Simulation summary

[HSE06] half-Heusler lithium zinc arsenide (space group F4̄3m): calculated minimum direct band gap = 1.52 eV, calculated density = 4.68 g cm⁻³, energy relative to competing phases = -118 meV/atom [experimental value: band gap = 1.51 eV, density = 4.58 g/cm³ (zincblende)]
[r2SCAN+rVV10] BaPdTi₂O₆ (space group Cmmm): volume per atom = 16 Å^3/atom